ordered Mg0.25Zn0.75Te [P-4m2] | vdW-DF-cx | Θ_D (elastic): 193.8 K